First-principles data

formula; symmetry; case; method; remark; energy relative to the Fm-3m ordering [meV atom⁻¹]
BaCaO₆Ti₂; P4/mmm, no. 123; ordered P4/mmm structure with 67% unlike-atom pairs; DFT (LDA); -; -8.514
Ba2SnPbO6; P4/mmm; P4/mmm order with 67% unlike pairs; DFT-PBEsol; doubtful: it includes the strain energy of another functional's geometry; 3.607